## Kr [Im-3m]
vdW-DF3-opt1 results
E − E_hcp: 7.03 meV atom⁻¹